HSE06-D3(BJ)//r2SCAN+rVV10 predicts that dichlorodimethylsilane adsorbed on a-SiO2 with an OH site density of 4.1 sites/nm² (surface cell area 1.45 nm²) (remark: not checked against measurements; one patch of a glass that a learned potential made; the slab has a lower form) has a molecular adsorption energy (negative if bound) of -0.93 eV.